- (112̄0)-plane 180° domain wall of wz-Zn₀.₉₁₇Mg₀.₀₈₃O, the armchair inversion boundary, one random arrangement of 240 sites: r2SCAN+rVV10 a-axis lattice parameter (single domain) 3.229 Å, cell length c (monodomain) 5.187 Å
- amorphous In-Ga-Zn oxide (In:Ga:Zn = 1:1:2), Zn atom (bonded to 5 O; 3.46 Å from the defect) at interstitial H (charge +1; as a hydroxyl; nearest metals Zn at 2.5 Å, Zn at 2.6 Å, Zn at 2.6 Å, Zn at 2.9 Å and Zn at 3.0 Å): r²SCAN (remark: not checked against measurements; a learned potential made the glass; includes a lasting rearrangement of the glass; without the cell's charged background, about 0.2 eV higher per unit of positive charge; with the core hole its sign may differ) initial-state zinc 1s core-electron binding energy minus its mean value in the film without defects 0.09 eV, Zn 1s binding energy shift in the initial-state approximation, relative to the same atom without the defect 0.11 eV
- non-crystalline Al₂O₃ with 7.2 surface OH groups per square nanometer, reaction O-H* + RuCpEt(CO)2 → O-Ru(C5H5)(CO)2* + C2H6 (RuCpEt(CO)2 = dicarbonyl(cyclopentadienyl)(ethyl)ruthenium), 1.11 nm² cell, gas at 10 Pa: transition-state theory on rev-vdW-DF2//r2SCAN+rVV10 (remark: this method missed its lab check on sticking probabilities; includes a surface proton's move; one patch of a glass that a learned potential made; the saddle may be that of another motion; the slab has a lower form; with estimated vibrations) common logarithm of the net per-site reaction rate in s⁻¹ at 150 °C, competition from other reactions ignored -12.4, common logarithm of the net per-site reaction rate in s⁻¹ at 250 °C, competition from other reactions ignored -10.4, common logarithm of the net per-site reaction rate in s⁻¹ at 350 °C, competition from other reactions ignored -9.0, common logarithm of the net per-site reaction rate in s⁻¹ at 450 °C, competition from other reactions ignored -8.0
- reaction CoCp(CO)* → Co(CO)* + (Cp)* on Si-terminated CoSi2(111): optB88-vdW//rev-vdW-DF2 (remark: this method puts whole depositions too far uphill) surface reaction energy ΔE, each adsorbate in its own cell -0.30 eV